First-principles data

cubic zirconium manganese carbide (Zr$_3$Mn$_3$C) in #227 by r²SCAN -> formation energy -0.38 eV/atom